DFT results

SnHg3Se4 in I-42m, (100) surface, 9.4 Å film
functional: WC
E<sub>vac</sub> − E<sub>F</sub>: 4.10 eV

hexagonal SrGaSi (11-20) surface in P-6m2, #187, t<sub>film</sub> = 22.9 Å
functional: r2SCAN
average nearest-neighbor distance: 2.729 Å
vertical distance between the film's topmost and bottommost nuclei: 21.64 Å
shortest interatomic contact: 2.384 Å

Pt2Pd7 in P-62m
functional: PBEsol
density of electronic states g(E) within roughly 0.4 eV on either side of the Fermi level: 1.722 states/eV per atom

orthorhombic Cr<sub>5</sub>Co (100) surface in Cmmm, #65, t<sub>film</sub> = 5.9 Å
functional: r2SCAN
remark: doubtful: it includes the strain energy of another functional's geometry
surface energy per unit area: 2.91 J/m²

monoclinic In<sub>2</sub>Al<sub>3</sub>BAs<sub>6</sub> in Cm, #8, Si on the In site (site 2 of 2), site fraction 1/6
functional: r²SCAN+D3(BJ)
substitution energy E<sub>sub</sub>: 1.00 eV

rhombohedral Nb<sub>7</sub>Pt in R-3m, #166, Au on the Pt site, site fraction 1/4
functional: r²SCAN-L
density of electronic states g(E) within roughly 0.4 eV on either side of the Fermi level: 0.865 states/eV per atom

rhombohedral MnS<sub>2</sub> in R-3m, #166, 2D slab, 1-layer
functional: HSE06
remark: doubtful
conduction band minimum below the vacuum level: 5.39 eV

monoclinic LiInP<sub>2</sub>O<sub>7</sub> in P2<sub>1</sub>, #4, neutral interstitial Li, 44-atom supercell
functional: PBEsol
net spin magnetic moment per cell: 1 μ_B
largest single-site spin moment (m<sub>max</sub>): 0.239 μ_B

cubic HfRuFeGa (110) surface in F-43m, #216, t<sub>film</sub> = 4.3 Å
functional: HISS
E<sub>vac</sub> − E<sub>F</sub>: 3.84 eV

Rh2PtNiAl4 in R-3m
functional: r2SCAN
density of electronic states g(E) within roughly 0.4 eV on either side of the Fermi level: 0.485 states/eV per atom

Ba3Sr3Sn2PbGe3 in C2
functional: HSE06
remark: doubtful: it includes the strain energy of another functional's geometry
formation energy from the elements: -0.67 eV/atom

InSnBr3 in R-3, (10-11) surface, 12.8 Å film
functional: HSE06
remark: doubtful: it includes the strain energy of another functional's geometry
surface energy per unit area: 0.08 J/m²